Calculated properties

orthorhombic KCsAsP<sub>2</sub> (Fmmm) was studied in r²SCAN+rVV10 with independent particles and HSE06's gap, where its electronic contribution to the relative permittivity at the independent-particle level equals 6.74, its spread of the absorption onset energy E<sub>onset</sub> between polarisations equals 0.60 eV and its abs. coeff. (589 nm) equals 41.80 per μm.